Calculated properties

crystal; system; theory; remark; result
ruthenium (0001) surface with an ordered (2×2) oxygen adlayer in hcp hollows at 1/4 monolayer coverage; "reaction Ru(dmbd)(CO)3 → C9H9O3Ru* + H* (by C-H scission, on the surface's metal atoms; Ru(dmbd)(CO)3 = tricarbonyl(2,3-dimethylbutadiene)ruthenium), 1.01 nm² slab cell, gas phase at 10 Pa"; transition-state theory on r2SCAN+rVV10; "this method missed its lab check on sticking probabilities; assumes that the H is carried off; with estimated vibrations"; "log10 of net reaction events per site per second at 150 °C, disregarding competing reactions -7.7; log10 of net reaction events per site per second at 250 °C, disregarding competing reactions -3.7; log10 of net reaction events per site per second at 350 °C, disregarding competing reactions -1.0; log10 of net reaction events per site per second at 450 °C, disregarding competing reactions 0.9"
amorphous Ta2O5 with 4.7 OH/nm²; "reaction [C5H7O2]* + MoCl5 → Cl* + [C5H7O2]MoCl4* at a full inhibitor layer of acetylacetone (enol) (bound by Hacac + OH* → C5H7O2* + H2O; 3.1 per nm²), 1.27 nm² slab cell, gas phase at 10 Pa"; transition-state theory on HSE06-D3(BJ)//r2SCAN+rVV10; "not checked against measurements; a higher saddle may lie on the way; an unconfirmed saddle; in the adsorbed product the ligand only bridges to the surface; one patch of a glass that a learned potential made; the product can fall back, so it assumes a further step that takes 1 s; the slab has a lower form; with estimated vibrations"; "log10 of net reaction events per site per second at 250 °C, disregarding competing reactions -8.0; log10 of net reaction events per site per second at 400 °C, disregarding competing reactions -9.1; log10 of net reaction events per site per second at 550 °C, disregarding competing reactions -9.8"
a-Si3N4 with 4.3 NH2/nm² and 4.3 NH/nm²; "reaction [C2H3O2]* + MoOF4 → F* + [C2H3O2]MoOF3 at a full inhibitor layer of acetic acid (bound by AcOH + NH2* → C2H3O2* + NH3; 4.3 per nm²), 1.16 nm² slab cell, gas phase at 10 Pa"; transition-state theory on optB88-vdW//r2SCAN+rVV10; "not checked against measurements; a higher saddle may lie on the way; an unconfirmed saddle; its edge-sharing tetrahedra may be unusually reactive; its electronic state is in doubt; one patch of a glass that a learned potential made; the by-product is still bonded; the slab has a lower form; with estimated vibrations"; "log10 of net reaction events per site per second at 250 °C, disregarding competing reactions -5.3; log10 of net reaction events per site per second at 400 °C, disregarding competing reactions -3.7; log10 of net reaction events per site per second at 550 °C, disregarding competing reactions -2.8"
amorphous Al2O3 with 7.2 OH/nm²; "reaction O-[C3H9Si]* + MoCp2H2 → O-MoH(C5H5)2* + [C3H9Si]H (MoCp2H2 = bis(cyclopentadienyl)dihydridomolybdenum) at a full inhibitor layer of (dimethylamino)trimethylsilane (bound by SiMe3(NMe2) + H* → SiC3H9* + C2H7N; 2.7 per nm²), 1.11 nm² slab cell, gas phase at 10 Pa"; transition-state theory on r2SCAN+rVV10; "not checked against measurements; from a constrained structure, not a true saddle; one patch of a glass that a learned potential made; the slab has a lower form; with estimated vibrations"; "log10 of net reaction events per site per second at 150 °C, disregarding competing reactions -34.6; log10 of net reaction events per site per second at 250 °C, disregarding competing reactions -28.1; log10 of net reaction events per site per second at 350 °C, disregarding competing reactions -23.7"